Computed values

SevenNet-l3i5 (machine-learned potential) predicts that V₄AlC₂P(112̄0) (space group P6̄m2) (5.9 Å thick film) has a surface formation energy of 2.5 J m⁻². r2SCAN predicts that Ca2S (space group R-3m) has a DOS near EF (about ±0.4 eV) of 0.402 states/eV per atom. GAM gives MgZn₃Te₄(112̄0) (space group P3m1) (10.8 Å thick film) an ionisation energy of 5.3 eV. r²SCAN+SOC predicts that a Zr atom occupying an Y lattice site (6-fold site) in Y₈CP₃Se₃ (space group R3̄m) (1 out of 16) has a DOS near EF (about ±0.4 eV) of 0.458 states/eV per atom. rev-vdW-DF2 predicts that a neutral H vacancy defect (site 1 of 2) in Y₂H₂BrI₃ (space group P3m1) (supercell size: 32 atoms) has a net spin magnetic moment per cell of 1.001 μB and a largest local magnetic moment (spin contribution) of 0.175 μB. rev-vdW-DF2 predicts that a C atom occupying a N lattice site (next to 3 Hf and 3 Zr) in Hf₂ZrN₂ (space group R3m) (1 out of 14) has a DOS near EF (about ±0.4 eV) of 0.436 states/eV per atom. r²SCAN+rVV10 gives a Ga atom occupying a vanadium lattice site in MgVO₃ (space group Cmcm) (1 out of 6) an energy of substitution of 3.1 eV. PBEsol+DMFT predicts that a neutral Ni vacancy in NbCo4Ni (space group F-43m) (24-atom cell) has a maximum PM-phase persistent d-shell moment of 0.510 μB and a largest unscreened (instantaneous) d-shell local moment of 1.760 μB. OFR2 gives an Ag atom occupying an Au lattice site in SrAuP (space group P6̄m2) (25% Ag-doped) a DOS near EF (about ±0.4 eV) of 0.221 states/eV per atom. PET-OMat-S (machine-learned potential) gives NiCuIn4 (space group P4/mmm) a volume per atom of 21 Å3/atom. LDA predicts that Ag₂Al₃ (space group P3̄m1) has a DOS near EF (about ±0.4 eV) of 0.329 states/eV per atom. HSE06 gives TaWMo₂(010) (space group Imm2) (4.5 Å thick film) a DOS near EF (about ±0.2 eV) of 0.947 states/eV per atom. PET-OMAD-S (machine-learned potential) gives La₅RuSe₄ (space group I4/m) a bulk elastic modulus of 66 GPa. HSE06 gives KRb3Ge2I8 (space group Amm2) a ρ of 3.811 g cm⁻³, an average nearest-neighbor distance of 3.156 Å, an a of 8.304 Å, a b-axis length of 8.303 Å, a lattice constant c of 18.40 Å and an average nearest-neighbor distance around Rb (CN = 9) of 3.997 Å. PBEsol predicts that a neutral Ni vacancy defect (site 2 of 3) in ScNi₇ (space group P6̄m2) (supercell size: 24 atoms) has a mean outward displacement of first-shell atoms from the defect site of -0.020 Å and a max. displacement of host atoms of 0.276 Å. r2SCAN gives YLu₂AlLa₁₂O₄ (space group Pmm2) an average nearest-neighbor distance around Al (CN = 12) of 3.592 Å. HSE06 predicts that Nb₃Ni₂(110) (space group I4/mmm) (6.8 Å thick film) (remark: doubtful: it includes the strain energy of another functional's geometry) has a surface formation energy of 2.3 J m⁻². PBEsol gives a Sn atom occupying an Al lattice site (6-fold site) in Cu₂Al₃ (space group P3̄m1) (1 out of 18) a DOS near EF (about ±0.4 eV) of 0.283 states/eV per atom. HSE06 gives Os substituting for Fe (13-fold site) in Fe5Al8 (space group I-43m) (1 in 10) (remark: doubtful) a net spin magnetic moment per cell of 20.21 μB. MACE-MPA-0 (machine-learned potential) gives a neutral O vacancy defect in Ba₃Bi₄O₁₂ (space group Im3̄) (supercell size: 38 atoms, reference: pure elements) an energy of formation of 0.9 eV. HSE06 predicts that ScGaAlInN₄ (space group Pm) has a computed band gap of 2.9 eV. PBEsol+DMFT gives CrMn3Te8 (space group R-3m) a computed band gap of 0.0 eV. SG4 predicts that a neutral Zn interstitial in Pt4AuZn10 (space group C2/m) (45-atom cell) has a DOS near EF (about ±0.4 eV) of 0.334 states/eV per atom. EAM (force field) gives Mg6Pd2Cu (space group P-3m1) a wavenumber of the lowest-lying optical phonon at the Brillouin zone centre (negative if imaginary) of 63.41 cm-1. PBEsol predicts that Al substituting for Zn in Y2Ni3ZnGe4 (space group P-4m2) (1 in 4) has an energy of substitution of -0.3 eV. WC predicts that Sr₃Pt₄Ge₂ (space group C2/m) has a DOS near EF (about ±0.4 eV) of 0.429 states/eV per atom. HSE06 predicts that Ga₃NPAs(100) (space group Imm2) (7.4 Å thick film) has an ionisation energy of 5.2 eV. HISS gives Ta₅Au(100) (space group Cmmm) (3.4 Å thick film) (remark: doubtful) a DOS near EF (about ±0.2 eV) of 0.676 states/eV per atom. HSE12s predicts that a neutral native Sb interstitial in In₇As₂Sb₅ (space group P1) (supercell size: 42 atoms) (remark: doubtful: the step to a band edge, which was taken from another method's bands, may not hold here) has a computed energy of the lowest unoccupied state relative to the highest occupied state of 0.120 eV. r²SCAN+D3(BJ) predicts that Cu₃Al₄(112̄0) (space group R3̄m) (5.6 Å thick film) has a surface formation energy of 1.6 J m⁻². HSE06 gives Ba₃La₃As₂PSe₃ (space group Cm) a ρ of 5.297 g cm⁻³, an average nearest-neighbor distance of 3.103 Å, an a of 7.753 Å, a b-axis length of 13.43 Å, a lattice constant c of 7.938 Å and a lattice parameter β (conventional cell) of 109.0 degrees. PBEsol predicts that a neutral Ga-on-Te antisite defect (next to 6 Ga) in In₂Ga₂STe₃ (space group R3m) (supercell size: 32 atoms) has a DOS near EF (about ±0.4 eV) of 0.370 states/eV per atom.